half-Heusler NbRhSn / DFT-r2SCAN / bulk modulus: 170 GPa
Sc<sub>2</sub>O<sub>2</sub>S (space group #164) / DFT-PBEsol / bulk modulus: 149 GPa
CaCdCu4O6 (space group Pmm2) / SevenNet-l3i5 (machine-learned potential) / bulk modulus: 65 GPa
Cs<sub>2</sub>GaScO<sub>4</sub> (space group #10) / MACE-MPA-0 (machine-learned potential) / bulk modulus: 93 GPa